DFT results

Within PBEsol, tetragonal MgC2 [No. 136] ((110)-plane biaxial strain: +0.75%) (remark: doubtful) is found to have a harmonic average of the effective mass of holes over crystal directions of 1.422 mₑ.